DFT results

Within HSE06 on r²SCAN geometries, an O atom (bonded to 3 Ga and 1 Zn; 3.31 Å from the defect) at an O vacancy (charge 0; the missing O was bonded to 2 In and 1 Ga; nearest metals Ga at 1.6 Å, In at 1.8 Å, In at 2.4 Å, Ga at 3.3 Å and Zn at 3.4 Å) in a-InGaZnO4 (cooling rate 3 K/ps) (remark: such values missed their lab check; a learned potential made the glass) is found to have a ¹⁷O quadrupolar coupling constant C_Q of 2.87 MHz.